Computed values

According to PBEsol ΔSCF on r2SCAN+rVV10 geometries, a Co atom (bonded to 5 C, and to Mo of the surface) of intact adsorbed dicobalt hexacarbonyl tert-butylacetylene on clean Mo(110) surface (coverage 0.65 per nm²) (remark: its lab check passed, but had no case like this; partly dissociated, with a bond stretched by over 18%; its calibration, in a metal, may not carry over; less sure for a transition metal in a compound) has a binding energy of the Co 2p3/2 photoemission line (zero at the Fermi level, calibrated using one measured line) of 779.32 eV.
According to PBEsol ΔSCF on r2SCAN+rVV10 geometries, a surface Co atom (bonded to 9 Co, and to I of the adsorbate; level with the adsorbate-free surface's top heavy atom; one of 7 alike) beside intact adsorbed HfI4 on clean Co(0001) surface (coverage 1.19 per nm²) (remark: its lab check passed, but had no case like this; its calibration, in a metal, may not carry over; about the mean of a spin-split line) has a binding energy of the Co 2p3/2 photoemission line (zero at the Fermi level, calibrated using one measured line) of 778.13 eV.